DFT results

- Hg3HfSe2F6 in P-3m1: r²SCAN+D4 magnetic moment per atom 0.00 μB/atom
- ZrSiP in Pnma: PBEsol average volume per atom 16.4 Å³/atom
- RbCrSnSe$_4$ in Pm: r²SCAN+rVV10, averaged at 300 K average hole effective mass 1.01 m₀
- ScMg$_4$Rh$_6$P$_6$ in Im-3m: r2SCAN magnetic moment per atom 0.00 μB/atom